compound & space group & case & functional & remark & N(E) within ~0.4 eV of E$_{F}$ [states/eV per atom] \\
\hline
Ru$_{5}$Ta$_{2}$V & Pbam & - & HSE & - & 0.315 \\
Cu$_{4}$Mg$_{3}$Zr & R$\bar{3}$m & Mo$_{Zr}$, 1-in-4 replacement & rev-vdW-DF2 & - & 0.439 \\
BiLa$_{6}$Sb$_{3}$Te$_{2}$ & P$\bar{1}$ & neutral V$_{Te}$, supercell size: 36 atoms & HSE & - & 0.354 \\
IrSrZn$_{2}$ & P6$_{3}$/mmc & Al$_{Zn}$, 1-in-16 replacement & GGA-PBEsol & - & 0.516 \\
LaIr3Pt2 & P6/mmm & - & r2SCAN+rVV10+SOC & - & 0.805 \\
Au$_{8}$In$_{15}$Mg & F$\bar{4}$3m & - & TM & doubtful & 0.316 \\
PdS$_{8}$Ti$_{4}$ & C2/m & Br$_{S}$ (site 1 of 3), 1-in-16 replacement & GGA-PBEsol & - & 0.400 \\
PdPtZr$_{6}$ & Pm$\bar{3}$ & neutral V$_{Pt}$, supercell size: 32 atoms & HISS & - & 0.813 \\